Simulation summary

* Zr(SeO3)2 [R-3]: a fit to the RPA's screening (on r2SCAN's bands) screening wavenumber 1.30 Å⁻¹
* Be7SiN6 [R-3m]: a fit to the RPA's screening (on r2SCAN's bands) screening wavenumber 1.47 Å⁻¹
* Sr3Ti2Ge(BO3)6 [P-1]: a fit to the RPA's screening (on r2SCAN's bands) screening wavenumber 1.42 Å⁻¹
* AgAlTeSe [I212121]: a fit to the RPA's screening (on r2SCAN's bands) screening wavenumber 1.19 Å⁻¹